DFT results

the reaction Ru(Cp)* + H* → Ru* + CpH* on Ru(10-11) by r2SCAN+rVV10//rev-vdW-DF2 (remark: this method puts whole depositions too far uphill) => reaction energy (each species adsorbed separately) 0.47 eV
amorphous SiO2 surface with an OH density of 4.1 nm⁻², reaction [C6H4N3]* + MoO2Cl2 → Cl* + [C6H4N3]MoO2Cl at a full inhibitor layer of benzotriazole (bound by benzotriazole + OH* → C6H4N3* + H2O; 2.1 per nm²), less one molecule per cell,, simulation cell cross-section 1.45 nm² by rev-vdW-DF2//r2SCAN+rVV10 (remark: not checked against measurements; one patch of a glass that a learned potential made; the reference layer relaxed to a lower form; the slab has a lower form) => reaction energy (from the separated reactants to the adsorbed products) -0.21 eV
H2O* + I* -> HI* + OH* step on the Al-terminated Al3Ti(110) slab by optB88-vdW//rev-vdW-DF2 (remark: not checked against measurements) => reaction energy (each species adsorbed separately) 0.45 eV
dissociation of SiI4* into SiI3* and I* on the Si-terminated TiSi(210) surface (lattice parameters b < c < a) by rev-vdW-DF2 (remark: not checked against measurements; an adsorbate has partly split) => reaction energy (each species adsorbed separately) -0.25 eV